Relaxed structures from a DFT study of pyridine adsorbed on InP(100)-(2×2), ending in P dimers with one H each

They can include metastable forms and reference structures, such as a clean host or a free molecule. Learned potentials proposed many of the starting structures, and made any amorphous part.

A slab (C5H13In32NP40), relaxed in r2SCAN+rVV10 with the first 36 atoms held:
91
Lattice="11.7716 0 0 0 11.7716 0 0 0 35" pbc="T T F"
H 9.888 3.954 5
H 4.827 4.875 5
H 4.002 9.84 5
H 10.713 10.761 5
P 0.841 0.858 5.992
P 7.988 2.084 5.992
P 6.727 6.744 5.992
P 2.102 7.97 5.992
P 9.548 3.659 6.342
P 5.167 5.169 6.342
P 3.662 9.545 6.342
P 11.052 11.055 6.342
In 8.865 0.208 7.516
In 11.735 2.735 7.516
In 6.096 2.969 7.502
In 8.619 5.86 7.502
In 2.979 6.093 7.516
In 5.849 8.621 7.516
In 0.21 8.854 7.502
In 2.733 11.746 7.502
P 4.414 1.472 8.81
P 10.3 7.357 8.81
P 1.472 4.414 8.851
P 7.357 10.3 8.851
P 7.357 4.414 9.139
P 1.472 10.3 9.139
P 10.3 1.472 9.177
P 4.414 7.357 9.177
In 0 0 10.48
In 5.886 0 10.48
In 2.943 2.943 10.48
In 8.829 2.943 10.48
In 0 5.886 10.48
In 5.886 5.886 10.48
In 2.943 8.829 10.48
In 8.829 8.829 10.48
P 10.253 4.477 11.943
P 10.359 10.224 11.942
P 4.359 10.37 11.941
P 1.537 1.428 11.966
P 7.287 1.529 11.954
P 4.456 4.351 11.957
P 7.434 7.298 11.956
P 1.409 7.403 11.952
In 5.895 8.846 13.233
In 8.825 11.75 13.232
In 0.032 2.994 13.275
In 2.895 5.836 13.281
In 2.969 0.005 13.583
In 5.866 2.946 13.586
In 8.878 5.894 13.585
In 11.742 8.798 13.579
P 10.322 1.456 14.597
P 4.425 7.336 14.592
P 7.348 10.313 14.646
P 1.363 4.512 14.75
P 7.389 4.409 15.134
P 1.477 10.272 15.115
P 4.407 1.487 15.161
P 10.305 7.356 15.18
In 11.716 0.219 16.316
In 8.934 2.67 16.324
In 2.669 3.028 16.32
In 5.842 6.139 16.317
In 3.026 8.556 16.309
In 8.579 8.897 16.342
In 6.135 11.73 16.353
In 0.156 5.892 16.644
P 3.721 5.136 17.503
P 5.144 9.574 17.485
P 9.548 11.057 17.513
P 11.086 3.561 17.591
P 7.996 0.854 17.875
P 0.894 2.018 17.869
P 2.227 6.73 17.929
P 6.699 8.016 17.86
H 9.037 5.48 18.39
N 10.554 6.86 18.598
H 4.087 4.799 18.829
H 4.787 9.878 18.822
H 10.704 3.749 18.942
H 0.189 8.326 18.944
H 9.886 10.737 18.85
C 9.435 6.268 19.023
C 11.053 7.866 19.321
C 8.791 6.63 20.196
H 7.883 6.122 20.491
C 10.469 8.302 20.501
C 9.323 7.663 20.954
H 10.912 9.123 21.049
H 8.844 7.975 21.873

A slab (C5H13In32NP40), relaxed in r2SCAN+rVV10 with the first 36 atoms held:
91
Lattice="11.7716 0 0 0 11.7716 0 0 0 35" pbc="T T F"
H 9.888 3.954 5
H 4.827 4.875 5
H 4.002 9.84 5
H 10.713 10.761 5
P 0.841 0.858 5.992
P 7.988 2.084 5.992
P 6.727 6.744 5.992
P 2.102 7.97 5.992
P 9.548 3.659 6.342
P 5.167 5.169 6.342
P 3.662 9.545 6.342
P 11.052 11.055 6.342
In 8.865 0.208 7.516
In 11.735 2.735 7.516
In 6.096 2.969 7.502
In 8.619 5.86 7.502
In 2.979 6.093 7.516
In 5.849 8.621 7.516
In 0.21 8.854 7.502
In 2.733 11.746 7.502
P 4.414 1.472 8.81
P 10.3 7.357 8.81
P 1.472 4.414 8.851
P 7.357 10.3 8.851
P 7.357 4.414 9.139
P 1.472 10.3 9.139
P 10.3 1.472 9.177
P 4.414 7.357 9.177
In 0 0 10.48
In 5.886 0 10.48
In 2.943 2.943 10.48
In 8.829 2.943 10.48
In 0 5.886 10.48
In 5.886 5.886 10.48
In 2.943 8.829 10.48
In 8.829 8.829 10.48
P 10.253 4.477 11.943
P 10.36 10.224 11.943
P 4.36 10.37 11.942
P 1.538 1.427 11.966
P 7.288 1.528 11.954
P 4.455 4.351 11.957
P 7.435 7.298 11.956
P 1.409 7.403 11.953
In 5.895 8.846 13.234
In 8.825 11.75 13.232
In 0.033 2.995 13.274
In 2.895 5.836 13.282
In 2.969 0.003 13.584
In 5.865 2.946 13.585
In 8.879 5.895 13.585
In 11.743 8.799 13.58
P 10.322 1.457 14.596
P 4.426 7.336 14.593
P 7.348 10.312 14.646
P 1.363 4.512 14.75
P 7.389 4.409 15.131
P 1.479 10.271 15.118
P 4.407 1.485 15.161
P 10.307 7.356 15.181
In 11.716 0.221 16.315
In 8.933 2.673 16.323
In 2.669 3.028 16.319
In 5.846 6.138 16.316
In 3.029 8.555 16.313
In 8.581 8.897 16.342
In 6.134 11.728 16.354
In 0.156 5.89 16.645
P 3.726 5.133 17.501
P 5.15 9.569 17.49
P 9.546 11.061 17.511
P 11.083 3.562 17.591
P 7.993 0.858 17.872
P 0.893 2.02 17.869
P 2.23 6.724 17.93
P 6.705 8.01 17.862
H 9.053 5.49 18.508
N 10.572 6.882 18.605
H 4.091 4.793 18.826
H 0.21 8.366 18.84
H 4.794 9.872 18.826
H 9.884 10.746 18.849
H 10.703 3.747 18.942
C 9.469 6.307 19.092
C 11.091 7.918 19.269
C 8.862 6.72 20.268
C 10.547 8.402 20.449
H 7.964 6.225 20.614
H 11.007 9.245 20.948
C 9.417 7.783 20.964
H 8.969 8.136 21.884

A slab (C5H13In32NP40), relaxed in r2SCAN+rVV10 with the first 36 atoms held:
91
Lattice="11.7716 0 0 0 11.7716 0 0 0 35" pbc="T T F"
H 9.888 3.954 5
H 4.827 4.875 5
H 4.002 9.84 5
H 10.713 10.761 5
P 0.841 0.858 5.992
P 7.988 2.084 5.992
P 6.727 6.744 5.992
P 2.102 7.97 5.992
P 9.548 3.659 6.342
P 5.167 5.169 6.342
P 3.662 9.545 6.342
P 11.052 11.055 6.342
In 8.865 0.208 7.516
In 11.735 2.735 7.516
In 6.096 2.969 7.502
In 8.619 5.86 7.502
In 2.979 6.093 7.516
In 5.849 8.621 7.516
In 0.21 8.854 7.502
In 2.733 11.746 7.502
P 4.414 1.472 8.81
P 10.3 7.357 8.81
P 1.472 4.414 8.851
P 7.357 10.3 8.851
P 7.357 4.414 9.139
P 1.472 10.3 9.139
P 10.3 1.472 9.177
P 4.414 7.357 9.177
In 0 0 10.48
In 5.886 0 10.48
In 2.943 2.943 10.48
In 8.829 2.943 10.48
In 0 5.886 10.48
In 5.886 5.886 10.48
In 2.943 8.829 10.48
In 8.829 8.829 10.48
P 10.252 4.477 11.944
P 10.359 10.224 11.942
P 4.36 10.37 11.942
P 1.537 1.428 11.966
P 7.288 1.529 11.954
P 4.457 4.351 11.957
P 7.435 7.297 11.957
P 1.409 7.402 11.952
In 5.895 8.845 13.234
In 8.825 11.749 13.232
In 0.032 2.994 13.276
In 2.896 5.835 13.28
In 2.97 0.005 13.582
In 5.867 2.947 13.587
In 8.877 5.892 13.588
In 11.741 8.796 13.578
P 10.322 1.453 14.597
P 4.426 7.335 14.593
P 7.348 10.312 14.646
P 1.364 4.512 14.75
P 7.389 4.407 15.14
P 1.477 10.271 15.111
P 4.409 1.487 15.162
P 10.304 7.355 15.181
In 11.717 0.216 16.314
In 8.937 2.665 16.327
In 2.669 3.029 16.32
In 5.84 6.14 16.321
In 3.024 8.558 16.306
In 8.578 8.896 16.343
In 6.136 11.73 16.355
In 0.155 5.891 16.644
P 3.716 5.139 17.506
P 5.14 9.576 17.483
P 9.552 11.051 17.514
P 11.092 3.554 17.59
P 7.999 0.849 17.878
P 0.899 2.012 17.867
P 2.222 6.735 17.928
P 6.695 8.02 17.862
H 8.995 5.468 18.242
N 10.521 6.805 18.604
H 4.08 4.801 18.833
H 4.783 9.88 18.819
H 10.71 3.743 18.941
C 9.382 6.199 18.949
H 9.891 10.728 18.851
H 0.167 8.213 19.109
C 11.01 7.744 19.42
C 8.708 6.473 20.128
H 7.787 5.954 20.357
C 10.395 8.094 20.613
C 9.229 7.436 20.98
H 10.83 8.861 21.239
H 8.726 7.679 21.907

A slab (C5H13In32NP40), relaxed in r2SCAN+rVV10 with the first 36 atoms held:
91
Lattice="11.7716 0 0 0 11.7716 0 0 0 35" pbc="T T F"
H 9.888 3.954 5
H 4.827 4.875 5
H 4.002 9.84 5
H 10.713 10.761 5
P 0.841 0.858 5.992
P 7.988 2.084 5.992
P 6.727 6.744 5.992
P 2.102 7.97 5.992
P 9.548 3.659 6.342
P 5.167 5.169 6.342
P 3.662 9.545 6.342
P 11.052 11.055 6.342
In 8.865 0.208 7.516
In 11.735 2.735 7.516
In 6.096 2.969 7.502
In 8.619 5.86 7.502
In 2.979 6.093 7.516
In 5.849 8.621 7.516
In 0.21 8.854 7.502
In 2.733 11.746 7.502
P 4.414 1.472 8.81
P 10.3 7.357 8.81
P 1.472 4.414 8.851
P 7.357 10.3 8.851
P 7.357 4.414 9.139
P 1.472 10.3 9.139
P 10.3 1.472 9.177
P 4.414 7.357 9.177
In 0 0 10.48
In 5.886 0 10.48
In 2.943 2.943 10.48
In 8.829 2.943 10.48
In 0 5.886 10.48
In 5.886 5.886 10.48
In 2.943 8.829 10.48
In 8.829 8.829 10.48
P 10.254 4.477 11.942
P 10.36 10.224 11.943
P 4.359 10.37 11.942
P 1.538 1.427 11.966
P 7.288 1.528 11.954
P 4.455 4.351 11.957
P 7.435 7.298 11.956
P 1.409 7.404 11.953
In 5.896 8.847 13.233
In 8.826 11.751 13.233
In 0.034 2.996 13.275
In 2.896 5.837 13.282
In 2.969 0.004 13.584
In 5.866 2.946 13.585
In 8.881 5.896 13.585
In 11.744 8.8 13.581
P 10.322 1.459 14.597
P 4.428 7.337 14.593
P 7.349 10.313 14.646
P 1.364 4.514 14.751
P 7.39 4.41 15.13
P 1.479 10.272 15.12
P 4.407 1.486 15.161
P 10.308 7.357 15.181
In 11.716 0.224 16.316
In 8.933 2.676 16.323
In 2.67 3.029 16.319
In 5.849 6.139 16.315
In 3.033 8.556 16.313
In 8.582 8.899 16.342
In 6.135 11.729 16.354
In 0.161 5.896 16.647
P 3.732 5.131 17.499
P 5.154 9.569 17.491
P 9.546 11.064 17.511
P 11.082 3.57 17.591
P 7.994 0.861 17.872
P 0.892 2.026 17.87
P 2.238 6.723 17.931
P 6.709 8.01 17.862
H 9.082 5.525 18.528
N 10.601 6.915 18.608
H 4.098 4.791 18.825
H 0.242 8.401 18.826
H 4.798 9.872 18.828
H 9.883 10.749 18.849
H 10.702 3.753 18.943
C 9.501 6.345 19.105
C 11.125 7.956 19.263
C 8.9 6.764 20.282
C 10.589 8.446 20.443
H 8.004 6.273 20.635
H 11.052 9.292 20.935
C 9.461 7.831 20.968
H 9.015 8.187 21.889
